According to HSEsol, C₁₈H₁₆S₂ in P2₁/c has a calculated band gap of 3.42 eV.
At the HSE06 level, α-O₂Te in P4₁2₁2 (+2% (001) biaxial strain) shows a calculated band gap of 4.00 eV. As measured, unstrained O2Te (P41212) has an optical gap of 3.5 eV.